Ag2Cu5 [I4/mmm], started as Immm; DFT-r2SCAN; theoretical density 9.632 g/cm3; mean distance to the closest neighbouring atom 2.535 angstrom; lattice parameter along the a axis 2.800 angstrom; minimum nearest-neighbour distance for Ag 2.703 angstrom